First-principles data

transition-state theory on HSE06-D3(BJ)//r2SCAN+rVV10 run on amorphous SiO2 with 4.1 OH/nm², Mo(CO)6 adsorbed on a full inhibitor layer of HCOOH (bound by HCOOH + OH* → CHO2* + H2O; 4.1 per nm²), less one molecule per cell,, A = 1.45 nm² per cell (remark: not checked against measurements; one patch of a glass that a learned potential made; the slab has a lower form; with estimated vibrations) finished: Arrhenius activation energy of molecular desorption (250 °C) = 0.67 eV, log10 of the rate constant of molecular desorption in s⁻¹ (150 °C) = 8.4, log10 of the rate constant of molecular desorption in s⁻¹ (250 °C) = 9.9, log10 of the rate constant of molecular desorption in s⁻¹ (350 °C) = 11.0